First-principles data

| Compound | Symmetry | Theory | Result |
|---|---|---|---|
| LiSrPd | P4/nmm | r2SCAN | imaginary part of the interband dielectric function at 3 eV 8.2; imaginary part of the interband dielectric function at 5 eV 3.3 |
| Sn<sub>3</sub>W(PO<sub>4</sub>)<sub>6</sub> | R3 | HSE06 | theoretical smallest direct band-gap energy E<sub>g</sub>,dir 4.22 eV; theoretical band gap including spin-orbit coupling 4.09 eV; theoretical minimum direct band gap with spin-orbit coupling 4.10 eV |
| Cd<sub>5</sub>TeS<sub>4</sub> | P3m1 | r2SCAN+rVV10 | B/G ratio 3.84; longitudinal sound velocity v<sub>L</sub> 3.90 km s⁻¹; transverse acoustic velocity 1.71 km s⁻¹; mean acoustic wave velocity 1.93 km s⁻¹; T<sub>D</sub> 192 K; minimum lattice thermal conductivity κ<sub>min</sub> 0.46 W m-1 K-1 |
| Sr<sub>3</sub>Pd<sub>2</sub>Sb<sub>3</sub> | Cmcm | r2SCAN+rVV10 | absorption cross section per unit volume of a small sphere in water from 400 to 700 nm 15 μm²/μm³; absorption cross section per unit volume of a small sphere in water from 700 to 1350 nm 5.8 μm²/μm³ |